1. m-zirconia, Si substitutional on Zr paired with the H interstitial, charge 0, spin 1/2, about C1 symmetry, nucleus: O with 1 Si at 1.63 Å and 2 Zr at 2.13 to 2.24 Å, 1.63 Å from the atom with the most spin: r²SCAN on HSE06 geometries (remark: this charge is never the stable one; in a test radical the isotropic part was over 25% off the all-electron value) isotropic hyperfine parameter a for ¹⁷O -46.9 MHz, axial component of the ¹⁷O hyperfine tensor, (A∥ − A<sub>iso</sub>)/2 -8.67 MHz
2. alpha-quartz silica (space group #154), C substitutional on Si paired with an O vacancy defect, N↑ − N↓ equivalent to 0 μB at q = +2 and 1 μB at q = +1, higher-lying local minimum at q = +2: HSE06 (remark: one charge is never the lowest (negative U); other motions may carry the capture; the carrier changes its orbital on the way; one vibration describes it poorly; such barriers missed their lab check, and real ones can be far lower) nonradiative electron capture barrier in the Marcus approximation, charge state +2 before capture 0.46 eV
3. sphalerite (zinc sulfide), Gd substitutional on Zn: r²SCAN with HSE06 band edges + a hydrogenic model with r²SCAN's band mass (remark: the host's gap may be too narrow; this method missed its lab check; 4f levels left out) E(+1/0) - E<sub>VBM</sub> 3.34 eV, E<sub>CBM</sub> - E(+1/0) 0.04 eV
4. aqueous-phase Si–O bond scission in the SiO<sub>2</sub> cluster model Si(OSiH<sub>3</sub>)<sub>3</sub>-OSiH<sub>3</sub> by HF in the presence of H<sub>3</sub>PO<sub>4</sub>, associative reaction path, 1 M etchant as a preformed complex, 3 added explicit waters: ωB97M-V/SMD//B3LYP-D4 (remark: this method missed its lab check) gas-phase electronic term ΔE‡_gas of the Gibbs energy of activation at 25 °C -53.7 kJ/mol, implicit solvation term in ΔG‡ (25 °C) 39.9 kJ/mol, vibrational zero-point term in the activation Gibbs energy at T = 25 °C 11.7 kJ/mol, thermal enthalpy contribution to the Gibbs free energy of activation at 25 °C -6.4 kJ/mol, −TΔS‡ at 25 °C 78.8 kJ/mol